Calculated properties

Al1 Ba1 Ga1 Se4 [No. 125], +0.75% biaxial strain in the (001) plane
functional: r²SCAN
strain energy: 0.601 meV/atom
average in-plane normal stress (+ tensile, − compressive): 0.431 GPa

Sn2PbGeSe2Te2 [Pm], +0.8% biaxial strain in the (001) plane
functional: LDA
strain energy: 0.872 meV/atom
average in-plane normal stress (+ tensile, − compressive): 0.645 GPa

ordered Si0.5Ge0.375Sn0.125 [No. 8], -3% biaxial strain in the (001) plane, other dimensions held
functional: HSE
strain energy: 22.50 meV/atom
average in-plane normal stress (+ tensile, − compressive): -5.427 GPa

RbBeCl3 [Cmc21], +1.6% uniaxial strain along [001]
functional: r²SCAN
strain energy: 0.739 meV/atom
axial stress under uniaxial loading (tensile positive): 0.542 GPa

Ga4 O7 Sr1 [No. 15], +0.8% uniaxial strain along [001]
functional: MACE-MPA-0+D3(BJ) (machine-learned potential)
strain energy: 0.360 meV/atom
axial stress under uniaxial loading (tensile positive): 0.993 GPa

C3 Ge1 Si4 [No. 215], -1.5% biaxial strain in the (001) plane
functional: r²SCAN
strain energy: 5.957 meV/atom
average in-plane normal stress (+ tensile, − compressive): -5.099 GPa

ordered MgSe0.25Te0.75 [No. 121], +1.6% biaxial strain in the (001) plane
functional: LDA
strain energy: 1.550 meV/atom
average in-plane normal stress (+ tensile, − compressive): 0.541 GPa

InSn [P4/mmm], +1% uniaxial strain along [100]
functional: LDA
remark: doubtful: the k-mesh, or the interpolation on it, may be too coarse
strain energy: 0.762 meV/atom
axial stress under uniaxial loading (tensile positive): 0.790 GPa

polar orthorhombic HfO2 [No. 29], -1.5% uniaxial strain along [001]
functional: PET-MAD-S 1.6 (machine-learned potential)
strain energy: 3.021 meV/atom
axial stress under uniaxial loading (tensile positive): -5.573 GPa

cubic perovskite CsYbCl3 [No. 221], +2.4% uniaxial strain along [110], other dimensions held
functional: r²SCAN
strain energy: 2.698 meV/atom
axial stress under uniaxial loading (tensile positive): 1.101 GPa

Ag2 I4 Te1 [No. 87], +1.6% biaxial strain in the (100) plane
functional: AM05
strain energy: 0.660 meV/atom
average in-plane normal stress (+ tensile, − compressive): 0.174 GPa

Hg6 Mg1 Se5 Te2 [No. 160], -2.4% biaxial strain in the (0001) plane
functional: vdW-DF-cx
strain energy: 7.825 meV/atom
average in-plane normal stress (+ tensile, − compressive): -1.681 GPa

Ga2 Ru1 [No. 70], +1% biaxial strain in the (100) plane
functional: PET-OMAD-S (machine-learned potential)
strain energy: 2.871 meV/atom
average in-plane normal stress (+ tensile, − compressive): 3.283 GPa

antiperovskite Co4N, +1% uniaxial strain along [111]
functional: PET-OMat-S (machine-learned potential)
strain energy: 0.659 meV/atom
axial stress under uniaxial loading (tensile positive): 2.109 GPa

As5 In6 N1 [No. 157], -1% biaxial strain in the (10-10) plane
functional: r2SCAN+D4
strain energy: 1.844 meV/atom
average in-plane normal stress (+ tensile, − compressive): -1.198 GPa

Ag3 P1 S4 [No. 31], +1% biaxial strain in the (100) plane, other dimensions held
functional: PET-MAD-S 1.6 (machine-learned potential)
strain energy: 1.510 meV/atom
average in-plane normal stress (+ tensile, − compressive): 1.100 GPa